DFT results

According to DFT (PBEsol), the strontium rhodium palladium oxide SrRhPdO$_6$ (No. 149) has a magnetic moment of 0.30 Bohr magnetons per atom.
At the PET-MAD-S 1.6 (machine-learned potential) level, arsenopyrite-type RhSb$_2$ ([100] axis strained uniaxially by -1.2%) shows a strain energy E$_s$ of 1.494 meV atom⁻¹ and a σ (uniaxial, tension positive) of -1.782 GPa.
At the DFT (PBEsol) level, the strontium vanadium molybdenum oxide SrV$_2$MoO$_8$ (No. 12) ((010) plane strained biaxially by -2.25%, remaining dimensions unchanged) (remark: doubtful) shows a strain energy E$_s$ of 7.638 meV atom⁻¹ and an average of the two in-plane principal stresses (tension taken as positive) of -3.582 GPa.
At the HSEsol level, AgCuHgSnSe$_4$ (No. 5) shows a calculated VBM–CBM gap of 0.17 eV.